Simulation summary

DFT (r2SCAN) gives Br on the O site (site 1 of 4) in orthorhombic CaGe₂O₅ (1 in every 20 substituted) a theoretical largest eigenvalue gap in the neighborhood of the Fermi level of 2.409 eV and a theoretical occupied-unoccupied gap of 0.000 eV. hybrid DFT (HSE06) gives BaLa₂O₄ [Fd3̄m] a theoretical largest eigenvalue gap in the neighborhood of the Fermi level of 4.908 eV and a theoretical occupied-unoccupied gap of 4.908 eV. HISS predicts that a neutral Ga antisite on the Bi site in Ga₂BiSbO₈ [Cmmm] (48-atom simulation cell) (remark: doubtful) has a theoretical largest eigenvalue gap in the neighborhood of the Fermi level of 2.778 eV. GAM gives a neutral vacant Ac site in AcScO₃ [R3̄c] (40-atom simulation cell) a theoretical largest eigenvalue gap in the neighborhood of the Fermi level of 4.090 eV and a theoretical occupied-unoccupied gap of 0.000 eV. hybrid DFT (HSE06) gives Ga substituting for Si in Cu2FeSiSe4 [Fmm2] (1 in 4) a theoretical largest eigenvalue gap in the neighborhood of the Fermi level of 0.597 eV, a theoretical occupied-unoccupied gap of 0.597 eV, a total magnetic moment per cell of 1 μ_B and a largest atomic spin magnetic moment of 3.741 μ_B. M05 gives Si on the Ge site in Rb₂CdGe [Cmcm] (1 in every 8 substituted) a theoretical largest eigenvalue gap in the neighborhood of the Fermi level of 1.509 eV and a theoretical occupied-unoccupied gap of 1.509 eV. hybrid DFT (HSE06) gives MgZnIn4O8 [R3m] a theoretical largest eigenvalue gap in the neighborhood of the Fermi level of 2.860 eV and a theoretical occupied-unoccupied gap of 2.860 eV. DFT (r2SCAN) predicts that Hf substituting for Ga (4-fold site) in Ca2Ga2O5 [Ima2] (1 in 8) has a theoretical largest eigenvalue gap in the neighborhood of the Fermi level of 2.736 eV and a theoretical occupied-unoccupied gap of 0.000 eV. HISS predicts that TiSn₃S₆Se₂ [P3m1] has a theoretical largest eigenvalue gap in the neighborhood of the Fermi level of 1.329 eV and a theoretical occupied-unoccupied gap of 1.329 eV. hybrid DFT (HSE06) predicts that Br on the Te site (site 1 of 3) in Ag₂SiTe₃ [Cc] (1 in every 18 substituted) has a theoretical largest eigenvalue gap in the neighborhood of the Fermi level of 0.938 eV and a theoretical occupied-unoccupied gap of 0.000 eV. r2SCAN+rVV10 gives a neutral Cu self-interstitial in H₂CuFe₂As₂O₁₀ [P1̄] (34-atom simulation cell) (remark: not the ground state) a theoretical largest eigenvalue gap in the neighborhood of the Fermi level of 0.475 eV and a theoretical occupied-unoccupied gap of 0.000 eV. LC-ωPBE gives Bi on the Se site (site 4 of 4) in MgZn₂Se₂Te [P3m1] (1 in every 12 substituted) (remark: doubtful: the run may have ended in a false, metastable or unconverged electronic or spin state) a theoretical largest eigenvalue gap in the neighborhood of the Fermi level of 2.449 eV, a theoretical occupied-unoccupied gap of 0.000 eV, a total magnetic moment per cell of 0.000 μ_B and a largest atomic spin magnetic moment of 0.000 μ_B.